crystal; symmetry; system; method; remark; result
CuAlPBr; -; freestanding sheet, biaxial strain ε∥ = +0.5%; MACE-MPA-0 (machine-learned potential); -; "E_strained − E_unstrained 0.177 meV atom⁻¹; avg. in-plane σ2D (tension > 0) 0.171 N/m"
Ti2NbN3; P-3m1; -1.5% biaxial strain in the (0001) plane, other dimensions held; PET-OMat-S (machine-learned potential); -; "E_strained − E_unstrained 8.783 meV atom⁻¹; mean in-plane stress σ∥ (positive = tensile) -9.726 GPa"
HfZr3O8; Amm2; +1.5% biaxial strain in the (001) plane, other dimensions held; DFT (PBE); -; "E_strained − E_unstrained 8.171 meV atom⁻¹; mean in-plane stress σ∥ (positive = tensile) 7.858 GPa"
hexagonal ScGaO3; P6_3/mmc; +2.4% biaxial (11-20) strain at constant perpendicular cell length; DFT (PBEsol); -; "E_strained − E_unstrained 16.21 meV atom⁻¹; mean in-plane stress σ∥ (positive = tensile) 9.373 GPa"
Ge3Si; C2/m; -1.6% biaxial strain in the (100) plane; PET-OMAD-S (machine-learned potential); -; "E_strained − E_unstrained 5.629 meV atom⁻¹; mean in-plane stress σ∥ (positive = tensile) -2.627 GPa"
CdZnS2; P-4m2; +0.5% biaxial strain in the (110) plane; PBE+D3; -; "E_strained − E_unstrained 0.192 meV atom⁻¹; mean in-plane stress σ∥ (positive = tensile) 0.330 GPa"
monoclinic Pb2MnS3; C2/m; +1.6% biaxial (100) strain at constant perpendicular cell length; MACE-MPA-0 (machine-learned potential); -; "E_strained − E_unstrained 4.726 meV atom⁻¹; mean in-plane stress σ∥ (positive = tensile) 1.938 GPa"
orthorhombic TiTaNbRu3; Pmm2; -1.5% equibiaxial strain in (001); DFT (PBEsol); doubtful; E_strained − E_unstrained 6.421 meV atom⁻¹
monoclinic CsSrCl3 (cesium strontium chloride); Cm; uniaxially strained by +0.75% along [100]; DFT (PBEsol); -; "E_strained − E_unstrained 0.081 meV atom⁻¹; uniaxial stress (+ tensile, − compressive) 0.133 GPa"
zinc-blende SiGe; F-43m; -1.6% biaxial strain in the (110) plane; WC; -; "E_strained − E_unstrained 6.572 meV atom⁻¹; mean in-plane stress σ∥ (positive = tensile) -3.074 GPa"
CdZnIn4O8; F-43m; +1.5% uniaxial strain along [001], other dimensions held; DFT (PBE); -; "E_strained − E_unstrained 1.545 meV atom⁻¹; uniaxial stress (+ tensile, − compressive) 2.590 GPa"
cadmoselite (cadmium(II) selenide); -; uniaxially strained by -2% along [0001]; DFT (PBE); -; "E_strained − E_unstrained 2.064 meV atom⁻¹; uniaxial stress (+ tensile, − compressive) -1.079 GPa"
nevskite (bismuth monoselenide); -; +1.6% equibiaxial strain in (0001); PET-MAD-S 1.6+D3(BJ) (machine-learned potential); -; "E_strained − E_unstrained 2.690 meV atom⁻¹; mean in-plane stress σ∥ (positive = tensile) 0.900 GPa"
δ2-molybdenum mononitride; -; +1.5% biaxial (0001) strain at constant perpendicular cell length; PET-OMat-S (machine-learned potential); -; "E_strained − E_unstrained 9.800 meV atom⁻¹; mean in-plane stress σ∥ (positive = tensile) 10.02 GPa"
MoW2O9; Cmmm; -1.5% uniaxial strain along [001]; DFT (PBEsol); -; "E_strained − E_unstrained 6.347 meV atom⁻¹; uniaxial stress (+ tensile, − compressive) -9.229 GPa"
CoNi3Si4; Pm; +3% uniaxial strain along [010]; GFN1-xTB (tight binding); doubtful: it relaxed to a cell whose proportions differ from the given one's by over 8%; "E_strained − E_unstrained 2.461 meV atom⁻¹; uniaxial stress (+ tensile, − compressive) 1.996 GPa"